DFT results

Q: What does r2SCAN+rVV10 give for HfTa2Ge (P42/n)?
A: The volume is 18.0 Å³/atom.

Q: What does DFT (r2SCAN) give for the face-centered cubic nickel(100) surface?
A: The work function is 4.96 eV.
Experiment gives the (100) surface of Ni (Fm-3m) a work function of 5.2 eV ((100) face).

Task: estimate the DFT (r2SCAN) result for Pb4Ru4O13 (F-43m) (element: O).
Answer: mean binding energy of O in the voids -0.350 eV per atom, swelling on filling with O 1.3 % and energy above rivals once filled with O 25 meV per atom

Q: What does DFT (r2SCAN) give for FeIr2Zn2 (I4/mmm)?
A: The magnetic moment is 0.00 μB/atom.